DFT results

Crystal  Space group  Case  Method  Remark  Result
CuAlSTe  Cc  -  GAM  -  elastic Debye temperature 290.5 K
Ta$_{3}$Pd (100) surface  #65  8.6 Å thick  DFT-r2SCAN  -  mean distance to the nearest neighbour 2.714 Å; distance between the film's outermost nuclei 7.060 Å; shortest distance between two atoms 2.651 Å
MgCuP  #194  gold incorporated on the magnesium sublattice (Au$_{\mathrm{Mg}}$), sublattice concentration 1/24  r2SCAN+SOC  -  density of states within about 0.4 eV of the Fermi level 0.090 states/eV per atom
SrPtPoO$_{6}$ (11$\bar{2}$0) surface  #149  10.8 Å thick  optB86b-vdW  -  calculated smallest direct gap 0.472 eV
LiTcF$_{6}$  #225  neutral fluorine vacancy (V$_{\mathrm{F}}$), cell size N$_{atoms}$ = 32  r2SCAN+D3(BJ)-ATM  doubtful: the average over energy may be far from the value at the Fermi level itself, and can even change the other way  density of states within about 0.4 eV of the Fermi level 1.004 states/eV per atom
B2 PdAl  -  silicon incorporated on the palladium sublattice (Si$_{\mathrm{Pd}}$), sublattice concentration 1/16  DFT-r2SCAN  -  lattice constant a 3.054 Å; mean distance from the doped site to its 8 nearest neighbours 2.694 Å; change in volume per atom 0.250 %
Ca$_{3}$Cu$_{2}$O$_{4}$Br$_{2}$  #139  two-dimensional structure, 1L  rVV10  -  density of states within about 0.2 eV of the Fermi level 0.149 states/eV per atom
TiRh2  -  (010) film, about 8 Å thick  HISS  -  density of states within about 0.2 eV of the Fermi level 0.430 states/eV per atom
Pd5BiSe2  I4/mmm  sheet, 3 layers  rVV10  -  density of states within about 0.2 eV of the Fermi level 0.635 states/eV per atom
La2Cu2GeSn  P-6m2  (11-20) surface, 8.8 Å film  DFT-HSE06  doubtful  density of states within about 0.2 eV of the Fermi level 0.188 states/eV per atom
Zr6GeBi2  P-62m  -  DFT-r2SCAN  -  lattice constant a 7.683 Å; lattice constant c 3.994 Å; density 8.441 g/cm³; mean distance to the nearest neighbour 2.874 Å; shortest distance between two atoms 2.719 Å
SrSnTeO$_{6}$ (11$\bar{2}$0) surface  #149  8.0 Å thick  DFT-HSE06  -  calculated smallest direct gap 3.426 eV
magnesium fluorotitanate  #148  gallium incorporated on the titanium sublattice (Ga$_{\mathrm{Ti}}$), sublattice concentration 1/4  DFT-HSE06  doubtful: it includes the strain energy of another functional's geometry  substitution energy 9.30 eV
PtAgF6  P-31c  neutral Pt vacancy, 48-atom cell, from the pure elements  DFT-HSE06  doubtful: it includes the strain energy of another functional's geometry  formation energy 6.51 eV
Cs3GaF6  R-3  -  DFT-PBEsol  -  calculated smallest direct gap 6.171 eV
SrYSb (100) surface  #139  9.5 Å thick  DFT-r2SCAN  -  mean distance to the nearest neighbour 3.264 Å; distance between the film's outermost nuclei 7.696 Å; shortest distance between two atoms 3.154 Å
Y$_{3}$CuAl$_{3}$Si$_{2}$ (10$\bar{1}$0) surface  #189  11.9 Å thick  DFT-PBEsol  -  surface energy 1.38 J/m²
TaTi$_{2}$Sn$_{2}$Se$_{10}$  #156  neutral tin vacancy (V$_{\mathrm{Sn}}$) (site 1 of 2), 45 atoms per supercell, pure elements as reference  MACE-MPA-0 (machine-learned potential)  doubtful: it includes the strain energy of another functional's geometry  formation energy 3.57 eV
NiF3  -  (11-20) film, about 10 Å thick, with Br for the outermost F  DFT-HSE06  -  largest spin moment on one atom 1.718 μB
Mg$_{3}$La$_{2}$Pd$_{2}$ (100) surface  #12  4.8 Å thick  DFT-HSE06  -  density of states within about 0.2 eV of the Fermi level 0.745 states/eV per atom
Mg$_{2}$Sc$_{3}$Cu  #123  -  DFT-r2SCAN  -  lattice constant a 3.278 Å; lattice constant c 11.90 Å; density 3.207 g/cm³; mean distance to the nearest neighbour 2.980 Å; shortest distance between two atoms 2.786 Å
Y$_{4}$RuIr$_{2}$  #166  neutral hydrogen interstitial (H$_{\mathrm{i}}$), 28 atoms per supercell, pure elements as reference  PET-OMat-S (machine-learned potential)  -  formation energy -0.56 eV
CdHg$_{2}$Zn$_{2}$Se$_{5}$ (100) surface  #119  6.3 Å thick  DFT-HSE06  -  calculated smallest direct gap 1.863 eV
LaFI$_{2}$  #194  two-dimensional structure, layer count 4  HSE06+D3  -  calculated band gap 3.78 eV